DFT results

Q: What does HISS give for a neutral Mg-on-Ag antisite (8-fold site) in Mg2Sc3Ag3 (P-1) (32-atom cell)?
A: The near-Fermi-level density of states (DOS, window half-width ≈ 0.4 eV) is 0.494 states/eV per atom.

Task: estimate the SG4 result for Ag2Pd9Sc (P4/mmm).
Answer: near-Fermi-level density of states (DOS, window half-width ≈ 0.4 eV) 0.894 states/eV per atom

Q: What does r2SCAN meta-GGA give for tin at the aluminum position (Sn_Al) in AlZn8Sc3 (R3m) (1 in 4)?
A: The near-Fermi-level density of states (DOS, window half-width ≈ 0.4 eV) is 0.631 states/eV per atom.

Task: estimate the r2SCAN meta-GGA result for W substituting for Ti in TiNb2Ga4 (I4/mmm) (1 in 4).
Answer: near-Fermi-level density of states (DOS, window half-width ≈ 0.4 eV) 0.443 states/eV per atom